Computed values

formula  space group  case  theory  remark  result
trigonal In3PAs2  P-3m1  neutral phosphorus vacancy (V_P), 24-atom cell, from the pure elements  rMS-RPBEl  doubtful: it includes the strain energy of another functional's geometry  formation enthalpy 0.21 eV
BaSr2O3  Immm  (100) surface, 3.7 Å film  GGA-PBEsol  -  calculated E_gap 1.94 eV
trigonal Ti-Ta-W compound TiTaW  P3m1  -  EAM (force field)  -  lowest ω_opt(Γ) (< 0 if imaginary) 96.06 cm⁻¹
tetragonal Ba-Sr-Mg compound Ba2SrMg  P4mm  -  rVV10  -  N(E) within ~0.4 eV of E_F 1.373 states/eV per atom
Ta2NbCN2  P3m1  -  r²SCAN  -  N(E) within ~0.2 eV of E_F 0.400 states/eV per atom
ilmenite-type ZnGeO3  R-3  -  HSE06  -  calculated maximum gap around the Fermi energy 4.425 eV; calculated E_gap (HOMO-LUMO) 4.425 eV
tetragonal silver tin antimonide (Ag4SnSb)  P4/mmm  (110) surface plane, 7.8 Å film  r2SCAN+D3(BJ)  -  N(E) within ~0.2 eV of E_F 0.391 states/eV per atom
cubic vanadium silver telluride (V4AgTe8)  F-43m  (001) surface plane, 5.4 Å film  LDA  -  net magnetization 0.45 μB per atom
inverse spinel NiFe2O4  Imma  Cu substituting for Ni, 1 in 4  r²SCAN  doubtful  M_tot per cell 44.99 μ_B; maximum site-projected spin moment 4.096 μ_B
Ca4Mg4Si3Ge  I4mm  -  HSE06  -  ρ 2.446 g/cm³; mean NN distance 2.876 angstrom; unit-cell parameter a 6.203 angstrom; unit-cell parameter c 14.63 angstrom; average bond length from Ge to its 9 closest atoms 3.007 angstrom; average bond length from Si to its 9 closest atoms 3.001 angstrom
tetragonal Hf-Fe-Co-Zn compound Hf8FeCoZn2  I4/mmm  -  r²SCAN  -  bulk modulus B 124 GPa
orthorhombic Zn3In2Ge3N8  Cmm2  nitrogen-site carbon (C_N) (next to 1 In and 3 Zn), 1 in 16  r2SCAN+SOC  -  N(E) within ~0.4 eV of E_F 0.092 states/eV per atom
monoclinic In3NPSb  Cm  neutral phosphorus on the nitrogen site (P_N) (site 2 of 2), 36-atom cell, from the pure elements  r2SCAN+D3(BJ)  -  formation enthalpy -1.21 eV
orthorhombic barium calcium telluride (Ba3CaTe4)  Cmmm  neutral calcium on the barium site (Ca_Ba) (site 2 of 2), 32-atom cell, from the pure elements  HSE06  doubtful: it includes the strain energy of another functional's geometry  formation enthalpy 0.50 eV
tetragonal cobalt gallium germanide (Co5Ga4Ge)  P4/mmm  -  r²SCAN  doubtful  lowest ω_opt(Γ) (< 0 if imaginary) 60.19 cm⁻¹
Cu7Al  Fm-3m  Pb substituting for Al, 1 in 4  PET-OMAD-S (machine-learned potential)  -  substitutional energy 2.03 eV
BaAu3Ge  C2/m  -  SG4  -  N(E) within ~0.4 eV of E_F 0.386 states/eV per atom
monoclinic Pt6Ge3Si  C2/m  neutral platinum vacancy (V_Pt) (next to 3 Ge, 4 Pt and 2 Si), 30-atom cell, from the pure elements  r2SCAN+SOC  doubtful: it includes the strain energy of another functional's geometry  formation enthalpy 0.95 eV
Nb-Au compound Nb3Au2  -  film, in (110) orientation,, about 10 Å thick, with Ti for the outermost Nb  HSE06  -  N(E) within ~0.2 eV of E_F 0.538 states/eV per atom; degree of spin polarisation around E_F 11.26 %; maximum site-projected spin moment 1.439 μ_B
monoclinic hafnium tantalum tin selenide (HfTa2SnSe8)  P2/m  neutral tantalum on the selenium site (Ta_Se) (next to 1 Sn and 2 Ta), 36-atom cell, from the pure elements  HSE06+D3(BJ)  doubtful: it includes the strain energy of another functional's geometry  formation enthalpy 2.44 eV
rhombohedral yttrium indium selenide (YInSe3)  R3m  2D sheet, 1 layer  mTASK  doubtful  CBM depth below vacuum 3.55 eV
monoclinic Ge2S3Se  Cm  -  r2SCAN+rVV10  -  ΔE_f -0.39 eV/atom
Mg2RuCoSb2  C2/c  neutral Ru-on-Sb antisite, 24-atom cell, from the pure elements  PET-OMat-S (machine-learned potential)  -  formation enthalpy 2.61 eV
MgTi2C  R3m  -  r²SCAN  -  ΔE_f -0.57 eV/atom